DFT results

[r2SCAN] Rh16W7PO48 (space group #69), NM calculation: calculated E_gap = 0.00 eV